| compound | symmetry | theory | magnetic moment [μB/atom] |
|---|---|---|---|
| Na2MgGe | Cmcm | GGA-PBE | 0.00 |